Calculated properties

Within DFT-r2SCAN, Nb2V4Mo3 (C2/m) is found to have a bulk modulus of 196 GPa.